Task: estimate the r²SCAN result for an O atom (bonded to 2 In and 1 Ga; 3.02 Å from the defect) at an O vacancy holding one H (charge -1; as H on metal; the missing O was bonded to 3 In; nearest metals In at 1.7 Å, In at 1.8 Å, In at 2.2 Å, Zn at 3.1 Å and In at 3.2 Å) in a-InGaZnO4 (remark: such values missed their lab check; a learned potential made the glass; it may ionize in a larger cell; metals trap two of the electrons, and in HSE06 such forms are almost never as stable as charge +1).
Answer: ¹⁷O quadrupole coupling C_Q (eQV_zz/h) 4.63 MHz and quadrupolar asymmetry 0.29

Task: estimate the GGA-PBEsol result for phosphorus diffusion in the Rh lattice (remark: the same calculation in r2SCAN missed its lab check).
Answer: P_Rh–V_Rh pair migration barrier 0.80 eV and migration barrier of the P interstitial or interstitialcy 2.21 eV

Task: estimate the PBEsol ΔSCF on r²SCAN+rVV10 geometries result for a surface O atom (bonded to H and 2 La, and to Zr of the adsorbate; donating an H bond to O; 0.1 Å above the adsorbate-free surface's top heavy atom) beside the adsorbed product of the step O-H* + Zr(NEtMe)4 → O-Zr(NEtMe)3* + HNEtMe on (0001)-oriented hexagonal La2O3 with a hydroxylated surface carrying 10.0 OH sites per nm² (adsorbed at an areal density of 0.83/nm²) (remark: its lab check passed, but had no case like this; one of several forms of this termination; the surface is metastable, as it has a lower form; the product may have lower forms; a little less sure, as it converged slowly).
Answer: BE(O 1s) relative to E_vac of the surface prior to adsorption (single-line experimental calibration) 534.62 eV

Task: estimate the rev-vdW-DF2 result for bond scission in SiH2CH2CHCH2* to give CH2CHCH2* and SiH2* on NiSi(010) with a mixed Ni–Si termination (axis convention b < a < c) (remark: this method missed its lab check).
Answer: activation energy (Ea) relative to the adsorbed reactant state 0.93 eV

Q: What does r²SCAN give for a Zn atom (bonded to 4 O; 2.07 Å from the defect) at an O vacancy (charge +2; the missing O was bonded to 1 Ga and 3 Zn; nearest metals Zn at 1.8 Å, Zn at 2.1 Å, Zn at 2.3 Å, Ga at 2.5 Å and Zn at 3.2 Å) in amorphous oxide of Ga and Zn in the atomic ratio 1:5 (remark: not checked against measurements; a learned potential made the glass; without the cell's charged background, about 0.2 eV higher per unit of positive charge; with the core hole its sign may differ)?
A: The initial-state contribution to the Zn 1s binding energy shift from the average over Zn atoms in the defect-free film is 0.28 eV and the change in the atom's initial-state Zn 1s binding energy on introducing the defect is 0.28 eV.

Task: estimate the B2GP-PLYP-D3(BJ)//ωB97X-D3(BJ) result for the gas-phase dissociative electron attachment e⁻ + Ni(vtms)(CO)3 → Ni(vtms)(CO)2⁻ + CO (vtms: vinyltrimethylsilane) (remark: not checked against measurements; the double hybrid and the other functionals disagree).
Answer: 0 K thermochemical threshold energy 0.96 eV

Q: What does LC-ωPBE-D3(BJ)/SMD//B3LYP-D4 give for the aqueous reaction H2O2 + Si(OH)3(SiH2F) → H2O + Si(OH)3(OSiH2F) (undissociated molecules at 1 mol/L in pure water, no explicit solvent) (remark: checked against only a few measurements)?
A: The Gibbs free energy of reaction at 25 °C is -569.8 kJ mol⁻¹.

Q: What does HSE06-D3(BJ)//r²SCAN+rVV10 give for the reaction N-GaMe2* + N → N-GaMe(CH2)* + NH (hydrogen abstraction by a radical; following N-H* + GaMe3 → N-GaMe2* + CH4; the grafted Ga is bonded to one N and one NH2 of the surface) on GaN(10-10) with every surface Ga capped by one NH2 and every surface N by one H (A_cell = 0.99 nm²) (remark: not checked against measurements)?
A: The overall reaction energy ΔE (isolated reactants → isolated products) is 0.76 eV, the ΔE_rxn from separated reactants to products still adsorbed on the surface is 0.58 eV and the energy of desorption of the volatile reaction product is 0.19 eV.

Q: What does HSE give for N on O's site next to Sr on Hf's site in monoclinic HfO2 [P21/c] (charge +2, spin 1/2, on the O site with 3 Hf at a mean 2.08 Å, about C1 symmetry, nucleus: O with 1 N at 1.38 Å and 3 Hf at 2.24 to 2.37 Å, 1.38 Å from the atom with the most spin)?
A: The spin-up minus spin-down p occupation in the atom's PAW sphere is 0.076 electrons.

Task: estimate the r²SCAN result for a Zn atom (bonded to 4 O; 3.68 Å from the defect) at an O vacancy holding one H (charge -1; as H on metal; the missing O was bonded to 2 In, 1 Ga and 1 Zn; nearest metals Ga at 1.8 Å, In at 2.1 Å, In at 2.2 Å, Zn at 2.2 Å and In at 3.5 Å) in amorphous In-Ga-Zn oxide (In:Ga:Zn = 5:1:3) (remark: not checked against measurements; a learned potential made the glass; it may ionize in a larger cell; metals trap two of the electrons, and in HSE06 such forms are almost never as stable as charge +1; without the cell's charged background, about 0.2 eV higher per unit of positive charge; with the core hole its sign may differ).
Answer: initial-state contribution to the Zn 1s binding energy shift from the average over Zn atoms in the defect-free film -0.12 eV and change in the atom's initial-state Zn 1s binding energy on introducing the defect -0.08 eV

Task: estimate the RPBE//rev-vdW-DF2 result for SiHBr2/Mo5Si3(110) (Si-terminated) (remark: the same calculation in rev-vdW-DF2 missed its lab check).
Answer: formation energy taking HBr(g), SiH4(g) and H2(g) as reference states -2.24 eV

Task: estimate the ωB97M-V/SMD//B3LYP-D4 result for Si-O bond cleavage in the Si(OH)3-OC(O)CH3 cluster model of deposited SiO2 by HF in aqueous solution (3 additional explicit water molecules, 1 M etchant, associative mechanism) (remark: this method missed its lab check).
Answer: overall free-energy barrier ΔG‡ (25 °C, largest climb from the reactants or any earlier minimum) 39.1 kJ mol⁻¹, log10 of the pseudo-first-order Eyring rate constant per bond in s⁻¹ at 25 °C and 1 mol/L etchant 5.9 and decimal logarithm of the second-order Eyring rate coefficient per bond in dm³ mol⁻¹ s⁻¹ at 25 °C and infinite dilution 5.9

Q: What does r²SCAN+rVV10//rev-vdW-DF2 give for CO/RuAl(110) with mixed Al/Ru termination (remark: the same calculation in rev-vdW-DF2 missed its lab check on binding energies; the slab's lower magnetic state isn't used)?
A: The Gibbs adsorption energy within the harmonic approximation at 200 °C and 10 Pa is -1.28 eV, the Gibbs adsorption energy within the harmonic approximation at 300 °C and 10 Pa is -1.05 eV and the Gibbs adsorption energy within the harmonic approximation at 400 °C and 10 Pa is -0.83 eV.

Q: What does r²SCAN give for Ir interstitial migration in tantalum (Ta) [Im-3m, cubic] (remark: not checked against measurements; activation energies built on it missed their lab check)?
A: The 3D migration barrier is 0.17 eV.

Task: estimate the r²SCAN result for Pd diffusion via vacancies in tantalum hemicarbide (Ta2C) [P-3m1, trigonal] (Ta-site substitutional–vacancy pair, vacancy also on the Ta site) (remark: not checked against measurements; activation energies built on it missed their lab check).
Answer: migration barrier within the (001) plane 3.43 eV, upper limit on the migration energy for diffusion in all three dimensions 4.94 eV and E_saddle,max (solute hops) − E_min (solute–vacancy pair) 2.54 eV

Q: What does LAK on r²SCAN geometries give for an O atom (bonded to 2 In, 1 Ga and 1 Zn; 4.00 Å from the defect) at interstitial H (charge -1; as H on metal; nearest metals In at 1.9 Å, In at 2.0 Å, Zn at 2.7 Å, Ga at 2.9 Å and In at 3.4 Å) in amorphous In-Ga-Zn oxide (In:Ga:Zn = 3:1:1) (remark: such values missed their lab check; a learned potential made the glass; usually not the lowest form at this charge)?
A: The ¹⁷O quadrupole coupling C_Q (eQV_zz/h) is 2.50 MHz.

Q: What does optB88-vdW//rev-vdW-DF2 give for the elementary step Al(C2H5)3* → Al(C2H5)2* + C2H5* on Al3Sc(111) (Al/Sc termination) precovered with 6.9 Cl per nm² (slab cell with a surface area of 1.16 nm²) (remark: the same calculation in rev-vdW-DF2 missed its lab check on clean surfaces' barriers; the layer rearranges into a higher form than its reference, and a lower one may exist; any barrier to entering the layer is left out)?
A: The apparent activation energy relative to the gas-phase reactant is -0.53 eV.

Q: What does r²SCAN give for a Zn atom (bonded to 4 O; 2.85 Å from the defect) at interstitial H (charge +1; as a hydroxyl; nearest metals Zn at 2.3 Å, Zn at 2.4 Å, Zn at 2.5 Å, Ga at 2.8 Å and Zn at 2.8 Å) in amorphous phase of In-Ga-Zn-O with 1:3:6 cation stoichiometry (remark: not checked against measurements; a learned potential made the glass; without the cell's charged background, about 0.2 eV higher per unit of positive charge; with the core hole its sign may differ)?
A: The initial-state contribution to the Zn 1s binding energy shift from the average over Zn atoms in the defect-free film is 0.25 eV and the change in the atom's initial-state Zn 1s binding energy on introducing the defect is 0.26 eV.

Q: What does r²SCAN+rVV10 give for the polar Pca2₁ phase of ZrO2 with 6.25 cat.% Sn ((111) growth plane, +2% biaxial strain, disorder represented by a single quasi-random Zr30Sn2O64 supercell)?
A: The volume per cation site is 34.71 Å³, the average polar distortion amplitude per anion, measured from the fluorite positions is 0.242 Å and the mean in-plane stress (tensile positive) is 5.3 GPa.

Q: What does harmonic transition-state theory on optB88-vdW//rev-vdW-DF2 give for the splitting of adsorbed Ir(acac)(CO)2 into Ir(CH3C(O)CC(CH3)O)(CO)2* and H* on Ir(211) with a preadsorbed CH3 density of 6.6 per nm² (1.82 nm² cell, acac: acetylacetonate) (remark: the same calculation in rev-vdW-DF2 missed its lab check on clean surfaces' barriers; may be too fast, as any rise to the separated fragments isn't counted)?
A: The log10 of the probability of reaction per impinging gas molecule at 300 °C, provided the layer does not block it is 0.0.

Task: estimate the DD-RSH-CAM result for Fe_i in B-niobium pentoxide (remark: a lower state may be missing; less sure for a partly filled d or f shell; this method missed its lab check).
Answer: (+2/+3) level relative to the valence band maximum 3.64 eV and (+2/+3) level's depth below the conduction band minimum 1.17 eV

Task: estimate the r²SCAN+rVV10 result for an N atom (in C8H25N4Zr; bonded to 2 C and Zr; one of 3 alike) of reacted Zr(NMe2)4 (turned into C8H25N4Zr (with H from the slab, on O)) on amorphous Al2O3 with 7.2 OH per nm² (coverage 0.45 per nm²) (remark: one small patch, and a learned potential made the glass; the surface is metastable, as it has a lower form; other products may be lower).
Answer: r(N-C) 1.45 Å, r(N-Zr) 2.06 Å and height relative to the topmost heavy atom of the surface before adsorption 2.0 Å

Q: What does DD-RSH-CAM + a hydrogenic model with r²SCAN's band mass give for Be_Ga in ordered Ga0.75Al0.25P [P-43m, cubic] (ordered alloy) (remark: this method missed its lab check)?
A: The (-1/0) level relative to the valence band maximum is 0.08 eV and the (-1/0) level's depth below the conduction band minimum is 2.30 eV.

Task: estimate the GGA-PBEsol result for Mo substituting for Si at the coincidence interface of tetragonal MoSi2(110) with Ta-terminated WC-type TaN(0001) (one antisite atom per 0.71 nm², 4:9 coincidence of surface cells, 0.1° rotation, TaN strained by 2.8% and 2.5%) (remark: the same calculation in r2SCAN missed its lab check; an idealized interface, with no sites tried inside the TaN; the conductor would break within itself first).
Answer: Rice–Wang change in the work of separation per antisite atom on the TaN fracture surface (negative if embrittling) 1.57 eV

Q: What does rev-vdW-DF2 give for Al(CH3) adsorbed on Al-terminated γ-TiAl(110) precovered with 11.0 C per nm² (1.37 nm² cell) (remark: the surface itself rearranges; the layer rearranges into a lower form than its reference; may include a further rebuilding of the surface)?
A: The shortest bond from adsorbate Al to surface Al is 2.71 Å, the shortest interfacial Al–Ti bond, adsorbate Al to surface Ti is 3.03 Å, the internal Al-C bond length of the adsorbate is 1.98 Å and the internal C-H bond length of the adsorbate is 1.10 Å.

Task: estimate the r²SCAN on HSE06 geometries result for Al on C's site next to N on C's site in C [Fd-3m] (charge -1, spin 1/2, about Cs symmetry, nucleus: C with 3 C at 1.49 to 1.50 Å, with the most spin) (remark: in a test radical the isotropic part was over 25% off the all-electron value).
Answer: isotropic HFCC for ¹³C 224 MHz and ¹³C anisotropic hyperfine parameter b (A∥ = a + 2b) 64.9 MHz

Task: estimate the HSE result for Va_S in 2H-tungsten disulfide [P6_3/mmc, hexagonal] (total spin moment of 0 μB in the 0 charge state and 1 μB in the -1 charge state).
Answer: mass-weighted structural difference ΔQ = (Σ mi ΔR_i²)^½ between charge states 0 and -1 1.76 amu^½ Å and maximum atomic displacement between charge states 0 and -1 0.07 Å

Q: What does PBEsol on HSE06 geometries give for W_Ti in tetragonal strontium titanate (charge +1, spin 1/2, about C1 symmetry, nucleus: Ti with 6 O at 1.89 to 2.00 Å, 3.92 Å from the atom with the most spin) (remark: hardly checked against measurements for such a metal; much of the isotropic part may be the PAW potential's error; some of the distortion may be the host's own; the orbital term is left out, and may be large)?
A: The A_iso(⁴⁷Ti) is 3.81 MHz.

Task: estimate the r²SCAN+rVV10 result for monoclinic (P21/c) Hf0.5Zr0.5O2 with La on 6.25% of the cation sites and H on 3.12% of the anion sites (stress-free, one quasi-random Hf15Zr15La2O62H2 cell).
Answer: mean strain-clamped static permittivity, electronic plus ionic 19.2, lowest principal clamped static permittivity ε^S 15.9, intermediate principal value of the clamped static dielectric tensor 20.1 and largest eigenvalue of the static dielectric tensor at fixed strain 21.5

Q: What does LAK on r²SCAN geometries give for an In atom (bonded to 5 O at 2.08 to 2.17 Å) in amorphous phase of In-Ga-Zn-O with 4:1:1 cation stoichiometry (quenched, defect-free, sample ID 5) (remark: such values missed their lab check, which had only other elements; a learned potential made the glass)?
A: The ¹¹⁵In NQCC (C_Q) is 364 MHz.

Q: What does r²SCAN with a full core hole give for an O atom (neighbours Ga at 1.82 Å (which has 4 O), Zn at 1.93 Å (3 O), In at 2.11 Å (6 O)) in amorphous phase of In-Ga-Zn-O with 1:4:1 cation stoichiometry (sample 4, generated by quenching, no defect introduced, smeared by 1 eV, energy axis anchored to the peak position measured for ZnO) (remark: such values missed their lab check; a learned potential made the glass)?
A: The rising-edge energy at 0.25 Mb in the O K-edge absorption spectrum is 532.18 eV, the centroid energy of the O K-edge absorption spectrum between 528 and 548 eV is 538.33 eV, the energy of the 1st of 3 peaks in the oxygen K-edge X-ray absorption spectrum is 534.6 eV, the O K-edge absorption peak energy (2nd of 3 peaks) is 539.6 eV and the O K-edge XAS peak energy E_peak (3rd of 3) is 543.9 eV.

Task: estimate the r²SCAN+rVV10 result for a Si dangling bond (backed by two Si and one Ge) near the interface of SiO2 on Si0.5Ge0.5(001) strained to Si (0.8 Å into the Si0.5Ge0.5 from interface 2, total charge 0, reaction: Si• + HCl → Si-Cl + H) (remark: one path at one site in one model; a route with other bond changes is lower; the released atom ends up bonded, not free; more than one step, with one saddle converged; not checked against measurements).
Answer: ETS relative to neutral DB + HCl(g) 1.30 eV